First-principles data

Formula, Space group, Method, Result
monoclinic YSb3Te6, P21/m, r2SCAN+rVV10, "effective hole mass along a direction tilted 6° from the c axis 0.33 m₀; m*_h,b 0.75 m₀; hole effective mass at 6° from the normal to the bc plane 1.8 m₀"
orthorhombic BaSc2Te4 (barium scandium telluride), Cmcm, r2SCAN+rVV10, "c-axis hole effective mass 0.38 m₀; m_h* along a 0.68 m₀; m*_h,b 0.80 m₀"
hexagonal RaCdOSe, P63mc, r2SCAN+rVV10, hole eff. mass (ab plane) 2.4 m₀; c-axis hole effective mass 4.8 m₀
triclinic Na4SeO5, P-1, r²SCAN, effective mass of holes at 5° to the a-axis 21 m₀
La3GaCrS7, P63, r²SCAN, hole eff. mass (ab plane) 36 m₀; c-axis hole effective mass 3.1 m₀
tetragonal SrCuNb2O6F, I-4m2, r²SCAN, hole eff. mass (ab plane) 5.9 m₀
monoclinic scandium dioxide (ScO2), C2/m, r²SCAN, "effective mass of holes at 2° to the a-axis 1.6 m₀; m*_h,b 2.6 m₀; hole effective mass at 2 degrees from the direction perpendicular to the ab plane 13 m₀"
rhombohedral K4La3NpTe8 (potassium lanthanum neptunium telluride), R-3m, r2SCAN+rVV10, hole eff. mass (ab plane) 0.87 m₀; c-axis hole effective mass 7.4 m₀
monoclinic metatelluric acid (H2TeO4), P21/c, r2SCAN+rVV10, "m*_h,b 1.9 m₀; hole effective mass at 10° from the normal to the bc plane 2.3 m₀; effective hole mass along a direction tilted 10° from the c axis 4.5 m₀"
monoclinic AsSBr, P21/c, r2SCAN+rVV10, "hole mass m_h at 19 degrees from [101] 1.3 m₀; hole effective mass at 22° from the normal to the bc plane 3.6 m₀; m*_h,b 4.5 m₀"
trigonal SrNpTaO6 (strontium neptunium tantalum oxide), P-31c, r²SCAN, hole eff. mass (ab plane) 33 m₀
monoclinic Sr2SnVO6 (strontium tin vanadium oxide), P21/c, r2SCAN+U, "hole effective mass at 14° from the normal to the bc plane 7.9 m₀; m*_h,b 8.0 m₀; effective hole mass along a direction tilted 14° from the c axis 15 m₀"
monoclinic Ca11Mn2N10 (calcium manganese nitride), Cm, r²SCAN, "m_h* along a 3.2 m₀; m*_h,b 4.0 m₀"
tetragonal CuAl3As2Se2, P-4m2, r²SCAN, hole eff. mass (ab plane) 0.83 m₀; c-axis hole effective mass 2.5 m₀
orthorhombic LaTaRh2Sb2 (lanthanum tantalum rhodium antimonide), Pmn21, r²SCAN, "c-axis hole effective mass 0.69 m₀; m_h* along a 1.8 m₀; m*_h,b 24 m₀"
triclinic LiFeV(PO4)2(OH)2, P1, r2SCAN+U, effective hole mass along a direction tilted 6° from the c axis 4.2 m₀; effective hole mass along a direction 11 degrees from the crystallographic b axis 12 m₀